DFT results

crystal & method & remark & result \\
\hline
a-Hf$_{32.1}$Al$_{4.8}$O$_{46.7}$N$_{16.4}$ & r2SCAN+rVV10 & a learned potential made the glass & gravimetric density 9.318 g/cm3; Young modulus 171 GPa; average cation coordination number 6.02; mean bond length 2.099 Å; formation energy E$_{f}$ -3.13 eV atom⁻¹ \\
a-Si$_{21.5}$Mg$_{15.9}$B$_{3.3}$O$_{50.5}$N$_{8.9}$ & r2SCAN+rVV10 & a learned potential made the glass & mean bond length 1.804 Å; formation energy E$_{f}$ -2.65 eV atom⁻¹ \\
a-Si$_{41}$O$_{13}$N$_{46}$ & r2SCAN+rVV10 & a learned potential made the glass & gravimetric density 2.905 g/cm3; Young modulus 210 GPa; average cation coordination number 4.01; mean bond length 1.724 Å; formation energy E$_{f}$ -1.40 eV atom⁻¹ \\
a-Se-Sb-Te (33 at.% Sb and 33 at.% Te, balance Se) & r2SCAN+rVV10 & a learned potential made the glass & gravimetric density 5.549 g/cm3; Young modulus 20.0 GPa; mean bond length 2.750 Å; formation energy E$_{f}$ -0.0830 eV atom⁻¹ \\
a-Te-Ge-S (26 at.% Ge and 25 at.% S, balance Te) & r2SCAN+rVV10 & a learned potential made the glass & gravimetric density 4.618 g/cm3; Young modulus 20.7 GPa; mean coordination 2.59; mean bond length 2.513 Å; formation energy E$_{f}$ -0.0618 eV atom⁻¹ \\
a-HZO (Zr:Hf = 78:22) & r²SCAN & a learned potential made the glass & static relative permittivity 25.1 \\
a-Ga-Ge-O (cation ratio Ga:Ge = 95:5) & r2SCAN with HSE06's shift & a learned potential made the glass & RI at 633 nm 1.886 \\
amorphous Lu50Hf31Zr19 oxide & r2SCAN+rVV10 & a learned potential made the glass & gravimetric density 8.652 g/cm3; Young modulus 134 GPa; average cation coordination number 6.23; mean bond length 2.178 Å; formation energy E$_{f}$ -3.75 eV atom⁻¹ \\
amorphous Y$_{5}$Zr$_{3}$Ti$_{2}$ alloy & r²SCAN & a learned potential made the glass & gravimetric density 5.022 g/cm3; mean coordination 11.9; mean bond length 3.341 Å; formation energy E$_{f}$ 0.195 eV atom⁻¹ \\
amorphous Si33Ge17S50 & r2SCAN with HSE06's shift & a learned potential made the glass & RI at 1550 nm 2.410 \\
a-Si$_{16.8}$Al$_{9.2}$Zr$_{9.2}$B$_{4.8}$O$_{33.6}$N$_{26.4}$ & r2SCAN+rVV10 & a learned potential made the glass & gravimetric density 3.516 g/cm3; Young modulus 141 GPa; average cation coordination number 4.42; mean bond length 1.859 Å; formation energy E$_{f}$ -2.23 eV atom⁻¹ \\
amorphous Ta66Hf18Sr11Lu5 oxide & r2SCAN with HSE06's shift & a learned potential made the glass & calculated Tauc gap energy E$_{T}$ 4.81 eV; RI at 633 nm 2.048 \\
amorphous Si82Al10La8 oxide & r²SCAN & a learned potential made the glass & static relative permittivity 5.40 \\
a-Ge-Se-S-As (31 at.% Se, 12 at.% S and 11 at.% As, balance Ge) & r²SCAN & a learned potential made the glass & static relative permittivity 19.1 \\
a-Hf-Al-O (cation ratio Hf:Al = 86:14) & r2SCAN with HSE06's shift & a learned potential made the glass & calculated Tauc gap energy E$_{T}$ 5.54 eV; RI at 633 nm 2.043 \\
a-Sn-Hf-In-Ga-O (cation ratio Sn:Hf:In:Ga = 53:23:17:7) & r2SCAN with HSE06's shift & a learned potential made the glass & RI at 633 nm 2.061 \\
a-B$_{16.7}$Al$_{13.5}$Si$_{10.6}$O$_{44.4}$N$_{14.8}$ & r2SCAN+rVV10 & a learned potential made the glass & gravimetric density 2.458 g/cm3; Young modulus 89.3 GPa; average cation coordination number 3.67; mean bond length 1.636 Å; formation energy E$_{f}$ -2.34 eV atom⁻¹ \\
a-Ge-Te-Se (33 at.% Te and 17 at.% Se, balance Ge) & r2SCAN with HSE06's shift & a learned potential made the glass; this method failed a lab check: Tauc gap, between like materials & calculated Tauc gap energy E$_{T}$ 0.448 eV \\
amorphous Fe-Si-P alloy (19 at.% Si and 18 at.% P, balance Fe) & r²SCAN & a learned potential made the glass & gravimetric density 6.537 g/cm3; mean coordination 11.5; mean bond length 2.523 Å; formation energy E$_{f}$ -0.134 eV atom⁻¹ \\
amorphous Hf50Si39Al11 oxide & r2SCAN+rVV10 & a learned potential made the glass & gravimetric density 5.882 g/cm3; Young modulus 108 GPa; average cation coordination number 5.05; mean bond length 1.920 Å; formation energy E$_{f}$ -3.34 eV atom⁻¹ \\
a-Si-Zn-Ga-Ge-O (cation ratio Si:Zn:Ga:Ge = 30:30:20:20) & r2SCAN+rVV10 & a learned potential made the glass & gravimetric density 4.056 g/cm3; Young modulus 79.8 GPa; average cation coordination number 4.23; mean bond length 1.820 Å; formation energy E$_{f}$ -2.17 eV atom⁻¹ \\
a-Se-As-Sb-Ge (24 at.% As, 22 at.% Sb and 5 at.% Ge, balance Se) & r2SCAN with HSE06's shift & a learned potential made the glass & RI at 1550 nm 3.294 \\
a-In-Hf-Si-O (cation ratio In:Hf:Si = 66:25:9) & r²SCAN & a learned potential made the glass & static relative permittivity 16.5 \\
a-Al-Ta-La-O (cation ratio Al:Ta:La = 47:33:20) & r2SCAN with HSE06's shift & a learned potential made the glass & calculated Tauc gap energy E$_{T}$ 5.19 eV; RI at 633 nm 1.902 \\
amorphous Hf74Y15Si11 oxynitride with 20% N & r2SCAN with HSE06's shift & a learned potential made the glass & calculated Tauc gap energy E$_{T}$ 3.98 eV; RI at 633 nm 2.163 \\
a-Al$_{16.8}$Hf$_{15.2}$La$_{6.1}$O$_{56.4}$N$_{5.6}$ & r²SCAN & a learned potential made the glass & static relative permittivity 15.8 \\
a-B$_{3}$C$_{4}$N$_{3}$ (mass density 3.587 g cm⁻³) & r2SCAN with HSE06's shift & a learned potential made the glass; this method failed a lab check: refractive index & RI at 633 nm 2.367 \\
a-Te-Ge-Sb-As (30 at.% Ge, 13 at.% Sb and 12 at.% As, balance Te) & r2SCAN+rVV10 & a learned potential made the glass & gravimetric density 5.514 g/cm3; Young modulus 26.8 GPa; mean coordination 2.89; mean bond length 2.691 Å; formation energy E$_{f}$ 0.0602 eV atom⁻¹ \\
a-Al$_{24.7}$Si$_{14.2}$Hf$_{2.9}$O$_{31.4}$N$_{26.7}$ & r2SCAN with HSE06's shift & a learned potential made the glass & calculated Tauc gap energy E$_{T}$ 4.56 eV; RI at 633 nm 1.889 \\
a-Mg-Hf-Zr-O (cation ratio Mg:Hf:Zr = 45:31:24) & r²SCAN & a learned potential made the glass & static relative permittivity 17.5 \\
a-Ta-Al-Hf-O (cation ratio Ta:Al:Hf = 49:37:14) & r²SCAN & a learned potential made the glass & static relative permittivity 15.7 \\
a-S-Se-Sb-Ge (24 at.% Se, 22 at.% Sb and 17 at.% Ge, balance S) & r2SCAN with HSE06's shift & a learned potential made the glass; this method failed a lab check: Tauc gap, between like materials & calculated Tauc gap energy E$_{T}$ 1.70 eV \\